1. In3PAs2 [No. 44]: MVS hole mass (harmonic mean over directions) 0.201 m_e
2. Ba5Sb2OSe [P4/mmm]: TASK hole mass (harmonic mean over directions) 0.371 m_e
3. Mg6SSe5 [C2/m]: LDA hole mass (harmonic mean over directions) 0.366 m_e
4. Al3AsSb2 [No. 156]: LDA hole mass (harmonic mean over directions) 0.192 m_e